Computed values

Cs2Pd2PtSe4 (space group Fmmm), -0.75% biaxial strain parallel to (010) by r2SCAN meta-GGA -> distance from Cs to its farthest first-shell neighbor 4.332 Å, relative change in the (010) interplanar spacing 0.577 %